Simulation summary

Compound, Space group, Case, Method, Density of states N(E) averaged over approximately EF ± 0.2 eV [states/eV per atom]
Ti2CuAl(110) surface, "Pmmm, No. 47", 4.6 Å thick layer, WC, 1.354